{"formula": "amorphous gallium-zinc oxide (2:1 Ga:Zn)", "case": "O atom (neighbours Ga at 1.82 Å (which has 4 O), Zn at 1.87 Å (4 O), Zn at 1.93 Å (4 O)), melt-quench model no. 7, without defects, 1 eV smearing, energy calibration from the experimental ZnO peak position", "xc": "r²SCAN with a full core hole", "remark": "not checked against measurements; a learned potential made the glass", "σ_peak (O K-edge absorption, 1st of 2 peaks) [Mb]": 1.37, "σ_abs at O K-edge peak 2 of 2 [Mb]": 0.87}
{"formula": "amorphous indium-zinc oxide (1:3 In:Zn)", "case": "O atom (neighbours Zn at 1.98 Å (which has 4 O), Zn at 2.02 Å (4 O), In at 2.17 Å (5 O), In at 2.37 Å (6 O)), melt-quench model no. 6, without defects, 1 eV smearing, energy calibration from the experimental ZnO peak position", "xc": "r²SCAN with half a core hole", "remark": "not checked against measurements; a learned potential made the glass", "σ_peak (O K-edge absorption, 1st of 2 peaks) [Mb]": 1.10, "σ_abs at O K-edge peak 2 of 2 [Mb]": 0.54}
{"formula": "amorphous In-Ga-Zn-O (In:Ga:Zn = 2:1:3)", "case": "O atom (neighbours Zn at 1.93 Å (which has 4 O), Zn at 1.95 Å (4 O), Zn at 2.00 Å (4 O), In at 2.22 Å (5 O)), melt-quench model no. 5, without defects, 1 eV smearing, energy calibration from the experimental ZnO peak position", "xc": "r²SCAN with half a core hole", "remark": "not checked against measurements; a learned potential made the glass", "σ_peak (O K-edge absorption, 1st of 3 peaks) [Mb]": 0.90, "σ_abs at O K-edge peak 2 of 3 [Mb]": 1.06, "O K-edge NEXAFS cross section at the 3rd of 3 maxima [Mb]": 0.88}
{"formula": "amorphous indium-gallium oxide (1:2 In:Ga)", "case": "O atom (neighbours Ga at 1.88 Å (which has 5 O), Ga at 1.90 Å (4 O), Ga at 1.92 Å (4 O)), melt-quench model no. 4, without defects, 1 eV smearing, energy calibration from the experimental ZnO peak position", "xc": "r²SCAN with half a core hole", "remark": "not checked against measurements; a learned potential made the glass", "σ_peak (O K-edge absorption, 1st of 4 peaks) [Mb]": 1.20, "σ_abs at O K-edge peak 2 of 4 [Mb]": 1.16, "O K-edge NEXAFS cross section at the 3rd of 4 maxima [Mb]": 0.94, "O K-edge absorption cross section at the 4th of 4 peaks [Mb]": 0.49}
{"formula": "amorphous indium-gallium oxide (3:1 In:Ga)", "case": "O atom (neighbours Ga at 1.85 Å (which has 4 O), In at 2.12 Å (5 O), In at 2.14 Å (7 O)), melt-quench model no. 5, without defects, 1 eV smearing, energy calibration from the experimental ZnO peak position", "xc": "r²SCAN with half a core hole", "remark": "not checked against measurements; a learned potential made the glass", "σ_peak (O K-edge absorption, 1st of 3 peaks) [Mb]": 1.04, "σ_abs at O K-edge peak 2 of 3 [Mb]": 0.85, "O K-edge NEXAFS cross section at the 3rd of 3 maxima [Mb]": 0.80}
{"formula": "amorphous gallium-zinc oxide (1:2 Ga:Zn)", "case": "O atom (of a hydroxyl; neighbours Ga at 1.88 Å (which has 4 O), Zn at 1.98 Å (4 O), Zn at 2.24 Å (5 O); H at 1.003 Å; 1.0 Å from the defect) at interstitial H (charge +1; as a hydroxyl; nearest metals Ga at 2.4 Å, Zn at 2.5 Å, Zn at 2.5 Å, Zn at 2.6 Å and Zn at 2.8 Å), 1 eV broadening applied, energy calibrant: measured ZnO peak", "xc": "r²SCAN with a full core hole", "remark": "not checked against measurements; a learned potential made the glass; includes a lasting rearrangement of the glass", "σ_peak (O K-edge absorption, 1st of 2 peaks) [Mb]": 1.12, "σ_abs at O K-edge peak 2 of 2 [Mb]": 1.84}
{"formula": "amorphous indium-zinc oxide (2:1 In:Zn)", "case": "O atom (neighbours Zn at 1.93 Å (which has 4 O), Zn at 1.96 Å (5 O), In at 2.01 Å (5 O), Zn at 2.07 Å (5 O)), melt-quench model no. 2, without defects, 1 eV smearing, energy calibration from the experimental ZnO peak position", "xc": "r²SCAN with a full core hole", "remark": "not checked against measurements; a learned potential made the glass", "σ_peak (O K-edge absorption, 1st of 3 peaks) [Mb]": 1.00, "σ_abs at O K-edge peak 2 of 3 [Mb]": 0.83, "O K-edge NEXAFS cross section at the 3rd of 3 maxima [Mb]": 0.42}
{"formula": "amorphous In-Ga-Zn-O (In:Ga:Zn = 2:1:2)", "case": "O atom (neighbours Ga at 1.85 Å (which has 4 O), Zn at 2.04 Å (4 O), In at 2.07 Å (5 O); 1.38 Å from the defect) at an O vacancy (charge +2; the missing O was bonded to 2 In and 1 Ga; nearest metals Ga at 2.0 Å, In at 2.4 Å, In at 2.4 Å, Zn at 3.1 Å and Ga at 3.3 Å), 1 eV broadening applied, energy calibrant: measured ZnO peak", "xc": "LAK with a full core hole on r²SCAN geometries", "remark": "not checked against measurements; a learned potential made the glass", "σ_peak (O K-edge absorption, 1st of 4 peaks) [Mb]": 0.84, "σ_abs at O K-edge peak 2 of 4 [Mb]": 0.83, "O K-edge NEXAFS cross section at the 3rd of 4 maxima [Mb]": 0.48, "O K-edge absorption cross section at the 4th of 4 peaks [Mb]": 0.57}
{"formula": "amorphous In-Ga-Zn oxide (In:Ga:Zn = 1:4:1)", "case": "O atom (neighbours Ga at 1.87 Å (which has 4 O), Ga at 1.91 Å (6 O), In at 2.02 Å (4 O)), defect-free, quenched sample 6, 1 eV broadening, energy scale calibrated to ZnO's measured peak", "xc": "LAK with a full core hole on r²SCAN geometries", "remark": "not checked against measurements; a learned potential made the glass", "σ_peak (O K-edge absorption, 1st of 4 peaks) [Mb]": 0.87, "σ_abs at O K-edge peak 2 of 4 [Mb]": 0.75, "O K-edge NEXAFS cross section at the 3rd of 4 maxima [Mb]": 0.61, "O K-edge absorption cross section at the 4th of 4 peaks [Mb]": 0.55}
{"formula": "amorphous InGaZnO4 quenched at 3 K/ps", "case": "O atom (of a hydroxyl; neighbours Ga at 1.88 Å (which has 4 O), Zn at 2.09 Å (4 O), Zn at 2.39 Å (4 O); H at 0.974 Å; 0.97 Å from the defect) at interstitial H (charge +1; as a hydroxyl; nearest metals Zn at 2.6 Å, Ga at 2.6 Å, Zn at 2.7 Å, In at 2.8 Å and In at 3.2 Å), 1 eV broadening applied, energy calibrant: measured ZnO peak", "xc": "r²SCAN with half a core hole", "remark": "not checked against measurements; a learned potential made the glass; includes a lasting rearrangement of the glass", "σ_peak (O K-edge absorption, 1st of 2 peaks) [Mb]": 1.08, "σ_abs at O K-edge peak 2 of 2 [Mb]": 1.22}
{"formula": "amorphous In-Ga-Zn-O (In:Ga:Zn = 4:1:1)", "case": "O atom (neighbours In at 2.07 Å (which has 6 O), In at 2.16 Å (6 O), In at 2.23 Å (6 O), In at 2.41 Å (6 O)), melt-quench model no. 7, without defects, 1 eV smearing, energy calibration from the experimental ZnO peak position", "xc": "LAK with a full core hole on r²SCAN geometries", "remark": "not checked against measurements; a learned potential made the glass", "σ_peak (O K-edge absorption, 1st of 2 peaks) [Mb]": 0.86, "σ_abs at O K-edge peak 2 of 2 [Mb]": 0.85}
{"formula": "amorphous gallium-zinc oxide (5:1 Ga:Zn)", "case": "O atom (neighbours Ga at 1.88 Å (which has 4 O), Ga at 1.98 Å (4 O), Zn at 2.00 Å (4 O)), melt-quench model no. 8, without defects, 1 eV smearing, energy calibration from the experimental ZnO peak position", "xc": "LAK with a full core hole on r²SCAN geometries", "remark": "not checked against measurements; a learned potential made the glass", "σ_peak (O K-edge absorption, 1st of 3 peaks) [Mb]": 1.28, "σ_abs at O K-edge peak 2 of 3 [Mb]": 0.64, "O K-edge NEXAFS cross section at the 3rd of 3 maxima [Mb]": 0.53}
{"formula": "amorphous In-Ga-Zn-O (In:Ga:Zn = 3:2:1)", "case": "O atom (of a hydroxyl; neighbours Zn at 2.01 Å (which has 4 O), Ga at 2.03 Å (5 O), Zn at 2.12 Å (4 O); H at 0.992 Å; 0.99 Å from the defect) at interstitial H (charge +1; as a hydroxyl; nearest metals Ga at 2.4 Å, Zn at 2.4 Å, Zn at 2.6 Å, In at 2.6 Å and In at 2.7 Å), 1 eV broadening applied, energy calibrant: measured ZnO peak", "xc": "r²SCAN with a full core hole", "remark": "not checked against measurements; a learned potential made the glass", "σ_peak (O K-edge absorption, 1st of 2 peaks) [Mb]": 0.89, "σ_abs at O K-edge peak 2 of 2 [Mb]": 1.40}
{"formula": "amorphous In-Ga-Zn-O (In:Ga:Zn = 3:1:1)", "case": "O atom (neighbours Zn at 1.99 Å (which has 4 O), In at 2.15 Å (5 O), In at 2.15 Å (5 O), In at 2.17 Å (6 O); 2.56 Å from the defect) at an O vacancy (charge 0; the missing O was bonded to 4 In; nearest metals In at 1.8 Å, In at 2.1 Å, In at 2.4 Å, In at 2.6 Å and In at 3.8 Å), 1 eV broadening applied, energy calibrant: measured ZnO peak", "xc": "r²SCAN with half a core hole", "remark": "not checked against measurements; a learned potential made the glass", "σ_peak (O K-edge absorption, 1st of 2 peaks) [Mb]": 0.70, "σ_abs at O K-edge peak 2 of 2 [Mb]": 1.19}
{"formula": "amorphous indium-zinc oxide (1:2 In:Zn)", "case": "O atom (neighbours In at 2.13 Å (which has 6 O), In at 2.17 Å (5 O), In at 2.27 Å (6 O), In at 2.27 Å (6 O)), melt-quench model no. 3, without defects, 1 eV smearing, energy calibration from the experimental ZnO peak position", "xc": "r²SCAN with a full core hole", "remark": "not checked against measurements; a learned potential made the glass", "σ_peak (O K-edge absorption, 1st of 3 peaks) [Mb]": 1.10, "σ_abs at O K-edge peak 2 of 3 [Mb]": 1.05, "O K-edge NEXAFS cross section at the 3rd of 3 maxima [Mb]": 0.36}
{"formula": "amorphous In-Ga oxide (In:Ga = 2:1)", "case": "O atom (neighbours In at 2.15 Å (which has 5 O), In at 2.21 Å (5 O), In at 2.22 Å (5 O), In at 2.38 Å (6 O); 2.33 Å from the defect) at an O vacancy (charge 0; the missing O was bonded to 2 In and 1 Ga; nearest metals Ga at 1.6 Å, In at 2.0 Å, In at 2.6 Å, In at 3.1 Å and In at 3.4 Å), 1 eV broadening, energy scale calibrated to ZnO's measured peak", "xc": "LAK with a full core hole on r²SCAN geometries", "remark": "not checked against measurements; a learned potential made the glass", "σ_peak (O K-edge absorption, 1st of 3 peaks) [Mb]": 1.40, "σ_abs at O K-edge peak 2 of 3 [Mb]": 0.54, "O K-edge NEXAFS cross section at the 3rd of 3 maxima [Mb]": 0.38}